We ran DFT-r2SCAN on tetragonal Al5As4Sb (No. 119) and found that its min. optical phonon freq. at Γ (imag. as negative) is 64.79 cm^-1, its κl,avg (300 K) is 47.92 W m⁻¹ K⁻¹, its lattice thermal conductivity κ⊥ (normal to c) at room temperature is 57.08 W m⁻¹ K⁻¹ and its mean phonon thermal conductivity κph at room temperature, excluding phonon-isotope scattering is 48.45 W m⁻¹ K⁻¹.
We ran DFT-r2SCAN on triclinic BaB2ZrS3O3 (No. 1) and found that its calculated band gap Eg is 2.7 eV.